DFT results

Ta2Nb3VN6 [P3] by DFT-LDA → formation enthalpy -1.5 eV per atom
FeBiI [Pmn21] by DFT (PBEsol) → formation enthalpy 0.1 eV per atom
Zn2SO [P4/mmm] by DFT (PBEsol) → formation enthalpy -0.7 eV per atom
Na2LiBi3S6 [C2/m] by DFT (PBEsol) (remark: doubtful: it includes the strain energy of another functional's geometry) → formation enthalpy -0.8 eV per atom
Li3Cd [Fm-3m] by DFT (PBEsol) → formation enthalpy -0.2 eV per atom
W2MoC3 [Cm] by SevenNet-l3i5 (machine-learned potential) → formation enthalpy -0.2 eV per atom
Li4GeS4 [Cmcm] by rSCAN (remark: doubtful: it includes the strain energy of another functional's geometry) → formation enthalpy -1.2 eV per atom
NbVN2 [P3m1] by PET-OMat-S (machine-learned potential) → formation enthalpy -0.8 eV per atom
PtNiGe2 [P21/m] by DFT (PBEsol) → formation enthalpy -0.4 eV per atom
HfZrCN [P3m1] by PET-MAD-S 1.6 (machine-learned potential) → formation enthalpy -1.4 eV per atom
Hf3Zr2Sn [Pmm2] by DFT (PBE) (remark: doubtful: it includes the strain energy of another functional's geometry) → formation enthalpy -0.1 eV per atom
rutile VO2 by BLYP (remark: doubtful: it includes the strain energy of another functional's geometry) → formation enthalpy -2.4 eV per atom; vs experiment: formation enthalpy -713 kJ/mol (tetragonal)
PrCoMnSi2 [I-4m2] by PET-OMat-S (machine-learned potential) → formation enthalpy -0.6 eV per atom
CdInAlO4 [R3m] by RPBE (remark: doubtful: it includes the strain energy of another functional's geometry) → formation enthalpy -1.7 eV per atom
CoNiB2 [Amm2] by PET-OMat-S (machine-learned potential) → formation enthalpy -0.3 eV per atom
L10 PtZn by MACE-MPA-0 (machine-learned potential) → formation enthalpy -0.6 eV per atom
Ga3AlN3P [P3m1] by revPBE (remark: doubtful: it includes the strain energy of another functional's geometry) → formation enthalpy -0.3 eV per atom
V2WGe6 [C222] by DFT-LDA (remark: doubtful: it includes the strain energy of another functional's geometry) → formation enthalpy -0.1 eV per atom
LaSi2TaO8 [I-4m2] by DFT (PBE) → formation enthalpy -2.8 eV per atom
InAl2P3 [P3m1] by DFT (PBE) → formation enthalpy -0.5 eV per atom
ScTaO4 [I41md] by SCAN (remark: doubtful: it includes the strain energy of another functional's geometry) → formation enthalpy -3.5 eV per atom
Sn3GeSi8 [P1] by DFT (PBE) (remark: doubtful: it includes the strain energy of another functional's geometry) → formation enthalpy 0.1 eV per atom
NaY2CuS4 [Cmcm] by r2SCAN+D3(BJ)-ATM → formation enthalpy -2.0 eV per atom
TaW2ZrSe6S2 [Pm] by r2SCAN+D3(BJ) → formation enthalpy -0.9 eV per atom
6H-CdI2 [P3m1] by PET-OMAD-S+D3(BJ) (machine-learned potential) → formation enthalpy -0.9 eV per atom; vs experiment: CdI2 (phase not stated): formation enthalpy -48 kcal/mol (298 K)
L10 NiZn [P4/mmm] by SevenNet-l3i5 (machine-learned potential) → formation enthalpy -0.3 eV per atom
ordered K0.5Na0.5GaTe2 [I422] by PET-OMAD-S+D3(BJ) (machine-learned potential) → formation enthalpy -0.6 eV per atom
NaSbSeTe [R3m] by DFT-LDA (remark: doubtful: it includes the strain energy of another functional's geometry) → formation enthalpy -0.5 eV per atom
MoSiC2 [P63mc] by DFT (PBEsol) → formation enthalpy 0.3 eV per atom
BeSiP2 [R3m] by PBE+D3(BJ) (remark: doubtful: it includes the strain energy of another functional's geometry) → formation enthalpy -0.3 eV per atom
ordered Sn0.5Si0.25Ge0.25O2 [P1] by SevenNet-0 (machine-learned potential) → formation enthalpy -1.8 eV per atom
In2AlP2Sb [Imm2] by DFT (PBEsol) → formation enthalpy -0.2 eV per atom